Computed values

- Hf4Co7Ge6 in Im-3m, cubic, As substitutional on Co (6-fold site), 1 in 14: r2SCAN density of states within about 0.4 eV of the Fermi level 0.510 states/eV per atom, spin polarisation near the Fermi level -13.84 %, net spin moment of the cell 16.77 μB, largest spin moment on one atom 1.384 μB
- MgAg5Ga6 in C2/m, monoclinic, neutral Ga-site vacancy (site 2 of 2), 36-atom cell: LDA density of states within about 0.4 eV of the Fermi level 0.323 states/eV per atom
- Ca2IrInN in P4/mmm, tetragonal, C substitutional on N, 1 in 6: LDA density of states within about 0.4 eV of the Fermi level 0.435 states/eV per atom
- NbTi5Si6 in Immm, orthorhombic, Al substitutional on Si (site 1 of 3), 1 in 12: SOGGA density of states within about 0.4 eV of the Fermi level 0.598 states/eV per atom
- BaNiGa2 in Cmcm, orthorhombic, Ag substitutional on Ni, 1 in 8: HSE12 density of states within about 0.4 eV of the Fermi level 0.390 states/eV per atom
- HfNb2Ti3C6 in C2/m, monoclinic, Cl substitutional on C (site 2 of 2), 1 in 18: OFR2 density of states within about 0.4 eV of the Fermi level 0.283 states/eV per atom
- WPt9In2 in P4/mmm, tetragonal: r2SCAN density of states within about 0.4 eV of the Fermi level 0.485 states/eV per atom
- CsCl-type RhIn in Pm-3m, cubic, Nb substitutional on Rh, 1 in 16: WC density of states within about 0.4 eV of the Fermi level 0.521 states/eV per atom
- Sc3Zn8Al in R3m, Si substituting for Al, 1 in 4: r2SCAN density of states within about 0.4 eV of the Fermi level 0.549 states/eV per atom
- Mg2ScCu in C2/m, Cd substituting for Mg (12-fold site), 1 in 16: r2SCAN+D3(BJ) density of states within about 0.4 eV of the Fermi level 0.630 states/eV per atom
- Ru2Ni5Ge2Si2 in P3m1, trigonal, Cu substitutional on Ni (next to 1 Ge, 3 Ni, 6 Ru and 4 Si), 1 in 15: HSE06 density of states within about 0.4 eV of the Fermi level 0.288 states/eV per atom
- Sn5Te7 in P-3m1: SCAN+rVV10 density of states within about 0.4 eV of the Fermi level 0.491 states/eV per atom
- Si5C in P-4m2, B substituting for C, 1 in 8: GFN1-xTB (tight binding) density of states within about 0.4 eV of the Fermi level 0.119 states/eV per atom
- Ta3Mn in Pm-3n: r2SCAN+rVV10 density of states within about 0.4 eV of the Fermi level 0.991 states/eV per atom
- RuCo4Cu4 in I4/mmm, tetragonal: PBEsol density of states within about 0.4 eV of the Fermi level 1.017 states/eV per atom, spin polarisation near the Fermi level -44.18 %, largest spin moment on one atom 1.643 μB
- MgTiPd14 in P4/mmm, tetragonal, neutral Mg-on-Pd antisite defect (site 4 of 5), 32-atom cell: SCAN+rVV10 (remark: doubtful: the average over energy may be far from the value at the Fermi level itself, and can even change the other way) density of states within about 0.4 eV of the Fermi level 0.905 states/eV per atom
- V3Co in Pm-3n, cubic, Fe substitutional on vanadium, 1 in 24: HSE06 (remark: doubtful: the average over energy may be far from the value at the Fermi level itself, and can even change the other way) density of states within about 0.4 eV of the Fermi level 0.579 states/eV per atom
- Mg2Ga in R32, neutral B interstitial, 24-atom cell: PBEsol density of states within about 0.4 eV of the Fermi level 0.381 states/eV per atom
- RuN2 in Pnnm, H substituting for N, 1 in 16: HSE06 density of states within about 0.4 eV of the Fermi level 0.266 states/eV per atom
- La2Pt4CuSi3 in C222, orthorhombic, Zn substitutional on Pt (site 1 of 3), 1 in 12: BEEF-vdW density of states within about 0.4 eV of the Fermi level 0.492 states/eV per atom
- SrHf14Si9 in Cm, monoclinic, close pair: HISS density of states within about 0.4 eV of the Fermi level 0.377 states/eV per atom
- Pd13In3 in Amm2, orthorhombic: HSE06 density of states within about 0.4 eV of the Fermi level 0.469 states/eV per atom
- Au6CuIn3 in R-3, rhombohedral, Pd substitutional on Au (next to 5 Au, 1 Cu and 5 In), 1 in 24: PBEsol density of states within about 0.4 eV of the Fermi level 0.317 states/eV per atom
- Sr2MgAg4Ga3 in P-4m2, tetragonal: HSE06 density of states within about 0.4 eV of the Fermi level 0.431 states/eV per atom